{"compound": "AlPS₄ (001) surface", "space_group": "P4̄2c", "system": "outermost layer 2 S, subsurface AlP, from the bulk band edges", "method": "HSE06", "electron affinity [eV]": 3.15}
{"compound": "GaSe₂", "space_group": "P1", "system": "As_Se defect, Wyckoff position 1a (0.5, 0.89, 0.24)", "method": "r2SCAN+rVV10 with HSE06 band edges", "unpaired electrons (charge 0)": 1, "unpaired electrons (charge -1)": 0.00}